Calculated properties

According to GGA-PBEsol, IrRu₃Se₈ in R3̄, rhombohedral has an E_mix (ref. RuSe₂ and IrSe₂, both Pa3̄) of -12.08 meV atom⁻¹.